## ordered Hf0.5Zr2.5Zn2 (P4/mmm)
r2SCAN results
spread of the superconducting gap over the Fermi surface in r2SCAN: 151 %
coherence length without defects in r2SCAN: 117 nm
London penetration depth without defects in r2SCAN: 90 nm
product of λ and the phonons' mean square energy in r2SCAN: 108 meV²
logarithmic mean energy of the phonons that couple: 10.4 meV

## Sc2HfS4 (Cmmm)
r2SCAN results
spread of the superconducting gap over the Fermi surface in r2SCAN: 130 %
coherence length without defects in r2SCAN: 114 nm
London penetration depth without defects in r2SCAN: 61 nm
product of λ and the phonons' mean square energy in r2SCAN: 271 meV²
logarithmic mean energy of the phonons that couple in r2SCAN: 13.2 meV
depairing current density without defects: 24.1 MA/cm²

## Ho2Ir2Si (C2/c)
r2SCAN results
spread of the superconducting gap over the Fermi surface in r2SCAN: 44 %
coherence length without defects in r2SCAN: 67 nm
London penetration depth without defects in r2SCAN: 87 nm
product of λ and the phonons' mean square energy in r2SCAN: 152 meV²
logarithmic mean energy of the phonons that couple in r2SCAN: 10.3 meV

## SmAuGa (Pnma)
r2SCAN results
spread of the superconducting gap over the Fermi surface in r2SCAN: 33 %
coherence length without defects in r2SCAN: 374 nm
London penetration depth without defects in r2SCAN: 67 nm
product of λ and the phonons' mean square energy in r2SCAN: 68 meV²
logarithmic mean energy of the phonons that couple: 9.7 meV

## Nd2BC (C2/m)
r2SCAN results
spread of the superconducting gap over the Fermi surface in r2SCAN: 128 %
coherence length without defects in r2SCAN: 391 nm
London penetration depth without defects in r2SCAN: 95 nm
product of λ and the phonons' mean square energy in r2SCAN: 680 meV²
logarithmic mean energy of the phonons that couple in r2SCAN: 20.3 meV

## Sc12Ni5In (Immm)
r2SCAN results
spread of the superconducting gap over the Fermi surface in r2SCAN: 37 %
coherence length without defects in r2SCAN: 47 nm
London penetration depth without defects in r2SCAN: 139 nm
product of λ and the phonons' mean square energy: 177 meV²
logarithmic mean energy of the phonons that couple in r2SCAN: 13.0 meV

## ScAu2In (Fm-3m)
r2SCAN results
spread of the superconducting gap over the Fermi surface in r2SCAN: 57 %
coherence length without defects in r2SCAN: 454 nm
London penetration depth without defects in r2SCAN: 41 nm
product of λ and the phonons' mean square energy in r2SCAN: 70 meV²
logarithmic mean energy of the phonons that couple in r2SCAN: 6.2 meV